Calculations on *SiCl₂F → *SiCl₂ + *F on C54-TiSi₂(111) (Si-terminated) with RPBE//rev-vdW-DF2 (remark: not checked against measurements) yield a surface reaction energy ΔE, each adsorbate in its own cell of 0.20 eV.

With RPBE//rev-vdW-DF2, we obtain for the elementary step CH₃NC(CH₃)(O)NCH₃* + * → CH₃NC(CH₃)O* + CH₃N* on Ru(0001) (remark: not checked against measurements) a surface reaction energy ΔE, each adsorbate in its own cell of -1.85 eV.

With rev-vdW-DF2, we obtain for the reaction TiH(N(CH3)2)2Cl* + H* → Ti(N(CH3)2)2Cl* + H2* on Al-terminated Al3Ti(110) (remark: this method puts whole depositions too far uphill) a surface reaction energy ΔE, each adsorbate in its own cell of 0.52 eV.

With RPBE//rev-vdW-DF2, we obtain for COOH* → COH* + O* on W(110) (remark: not checked against measurements) a surface reaction energy ΔE, each adsorbate in its own cell of -1.65 eV.

With rev-vdW-DF2, we obtain for the reaction CH3N(C)CH2CH2N(CH2)CH3* → CH3N(C)CH2CH2N(CH)CH3* + H* on Al/Co-terminated CoAl(110) (remark: not checked against measurements) a surface reaction energy ΔE, each adsorbate in its own cell of -0.37 eV.

With optB88-vdW//r2SCAN+rVV10, we obtain for the reaction [C4H9S]* + Hf(OtBu)4 → OtBu* + [C4H9S]Hf(OtBu)3 (Hf(OtBu)4 = tetrakis(tert-butoxo)hafnium) at a full inhibitor layer of butanethiol (bound by BuSH + OH* → C4H9S* + H2O; 3.3 per nm²), less one molecule per cell, on amorphous HfO2 with 6.7 OH per nm² (1.19 nm² cell) (remark: not checked against measurements; one patch of a glass that a learned potential made) a ΔE, separated reactants → separated products of 1.19 eV.

Calculations on the reaction CHNH* → CH* + NH* on Mo(321) with optB88-vdW//rev-vdW-DF2 (remark: not checked against measurements) yield a surface reaction energy ΔE, each adsorbate in its own cell of -0.99 eV.

With rev-vdW-DF2//r2SCAN+rVV10, we obtain for the reaction [C4H10O3P]* + Mo(cht)(CO)3 → [C4H10O3P]Mo(cht)(CO)2* + CO (Mo(cht)(CO)3 = tricarbonyl(cycloheptatriene)molybdenum) at a full inhibitor layer of butylphosphonic acid (bound by BuPO3H2 + OH* → PC4H10O3* + H2O; 3.4 per nm²), less one molecule per cell, on amorphous SiO2 with 4.1 OH per nm² (1.45 nm² cell) (remark: not checked against measurements; one patch of a glass that a learned potential made; the slab has a lower form) a reaction energy to the adsorbed products, relative to the separated reactants of 0.47 eV.

With RPBE//r2SCAN+rVV10, we obtain for the etch step HBr(g) → Br (on 3 W) + H (on 3 W) (HBr breaking its H-Br bond) on bare WC(0001), ending in W (0.88 nm² supercell) (remark: not checked against measurements) an E(product) − E(separated reactants) of -2.59 eV.

Calculations on SiCl₂CH₃* → SiClCH₃* + Cl* on Cu(111) with r2SCAN+rVV10//rev-vdW-DF2 (remark: not checked against measurements) yield a surface reaction energy ΔE, each adsorbate in its own cell of -0.11 eV.

With rev-vdW-DF2//r2SCAN+rVV10, we obtain for the reaction [C2H3O2]* + MoO2Br2 → Br* + [C2H3O2]MoO2Br* at a full inhibitor layer of acetic acid (bound by AcOH + OH* → C2H3O2* + H2O; 5.4 per nm²) on amorphous Al2O3 with 7.2 OH per nm² (1.11 nm² cell) (remark: not checked against measurements; a chelated product may be lower; includes a rearrangement of the surface; one patch of a glass that a learned potential made; other bonds change too; the reference layer relaxed to a lower form; the slab has a lower form) a reaction energy to the adsorbed products, relative to the separated reactants of 0.49 eV.

With optB88-vdW//rev-vdW-DF2, we obtain for the reaction Ni(tmeda)Cl* → Ni(tmeda)* + Cl* on Al/Ni-terminated NiAl(110) (tmeda: tetramethylethylenediamine) (remark: this method puts whole depositions too far uphill) a surface reaction energy ΔE, each adsorbate in its own cell of 0.15 eV.

Calculations on the reaction CH3C(O)CHC(CH2)O* + O* → CH2C(O)CHC(CH2)O* + OH* on Rh(111) with optB88-vdW//rev-vdW-DF2 (remark: not checked against measurements) yield a surface reaction energy ΔE, each adsorbate in its own cell of -0.04 eV.

With optB88-vdW//rev-vdW-DF2, we obtain for the loss of one H atom from adsorbed CH₂NH to the Al/Rh-terminated RhAl(110) surface, leaving CHNH* and H* (remark: not checked against measurements) a surface reaction energy ΔE, each adsorbate in its own cell of -0.16 eV.

With RPBE//rev-vdW-DF2, we obtain for the reaction NbI2* → NbI* + I* on Si-terminated NbSi2(10-12) (remark: this method puts whole depositions too far uphill; the surface itself rearranges) a surface reaction energy ΔE, each adsorbate in its own cell of -0.37 eV.

Calculations on the reaction CH2OH* → HCHO* + H* on Si-terminated hexagonal MoSi2(10-11) with RPBE//rev-vdW-DF2 (remark: not checked against measurements; the surface itself rearranges) yield a surface reaction energy ΔE, each adsorbate in its own cell of -0.88 eV.